Calculated properties

According to r2SCAN meta-GGA, Nb3Au2 on H-terminated diamond(001) has an interface energy per unit area of 1.52 J m-2.
According to r2SCAN meta-GGA, a Pt₇Cu/Ga₂AsP(110) Schottky junction has an interface energy per unit area of -0.15 J m-2.
According to r2SCAN meta-GGA, Rh2Si on AlGaN2(000-1) has an interface energy per unit area of 2.18 J m-2.
According to r2SCAN meta-GGA, a HfSi₂/diamond(110) Schottky junction has an interface energy per unit area of 3.50 J m-2.
According to r2SCAN meta-GGA, Mg on CdZnTe2(001) has an interface energy per unit area of -0.57 J m-2.
According to r2SCAN meta-GGA, an YSi/diamond(110) Schottky junction has an interface energy per unit area of 3.61 J m-2.
According to r2SCAN meta-GGA, Ir2Si on Si(111), with segregated Sr has an interface energy per unit area of -0.66 J m-2.
At the r2SCAN meta-GGA level, an Y/InAlP₂(110) Schottky junction shows an interface energy per unit area of -2.89 J m-2.
At the r2SCAN meta-GGA level, a TiB₂/AlN(000-1) Schottky junction shows an interface energy per unit area of 2.50 J m-2.
According to r2SCAN meta-GGA, a ZrNi/AlGaN₂(10-10) Schottky junction has an interface energy per unit area of -0.14 J m-2.
According to r2SCAN meta-GGA, Ni2Si on Si(110), with segregated Ba has an interface energy per unit area of 0.97 J m-2.
According to r2SCAN meta-GGA, a VSn₂/4H-SiC(000-1) Schottky junction has an interface energy per unit area of 1.44 J m-2.
At the r2SCAN meta-GGA level, a Mo₂N/3C-SiC(100) Schottky junction shows an interface energy per unit area of 1.06 J m-2.
According to r2SCAN meta-GGA, Nb3Rh on In2AsP(001) has an interface energy per unit area of 0.16 J m-2.
At the r2SCAN meta-GGA level, an Ag₃Sn/4H-SiC(000-1) Schottky junction shows an interface energy per unit area of 1.64 J m-2.
According to r2SCAN meta-GGA, a Ni₃Si/Si(111) Schottky junction, with Ir segregation has an interface energy per unit area of 0.23 J m-2.